compound, space group, case, theory, calculated energy gap [eV]
orthorhombic InGaAlAs₃, Imm2, -, r²SCAN+D3(BJ), 1.06
Al3In, I4/mmm, "(100) surface, 10.5 Å film", LDA, 0.00